Simulation summary

Crystal, Space group, System, Functional, Remark, Energy relative to the ferromagnetic start [meV per Ni atom]
Pd₄Ni₃, "R3̄m, rhombohedral", ↑↓↑↓ spin stacking of (112̄0) planes, r²SCAN, doubtful: it includes the strain energy of another functional's geometry, 86.15
Na₂NiCl₄, "I4₁/amd, tetragonal", spin-unpolarized, PBE, doubtful: it includes the strain energy of another functional's geometry, 596.7
Cs₂Ni₂Cl₃I₃, "Cm, monoclinic", spin-unpolarized, PBEsol, doubtful: it includes the strain energy of another functional's geometry, 405.2
PdNi₂, "I4/mmm, tetragonal", spin-unpolarized, PBEsol, doubtful: it includes the strain energy of another functional's geometry, 65.61
NiWO4, Cmmm, no spin, rev-vdW-DF2, -, 184.6
nickel, "Fm3̄m, cubic", spin-unpolarized, AM05, doubtful: it includes the strain energy of another functional's geometry, 45.12
SrMgNi4O8, I-4m2, no spin, PBEsol, -, 60.77
Ni2SiO4, Fd-3m, spins alternating (001) planes, PBEsol+U, doubtful: it includes the strain energy of another functional's geometry, 9.92